First-principles data

Zr3Ga (P42/n) | r2SCAN | atomic volume 21.4 Å^3/atom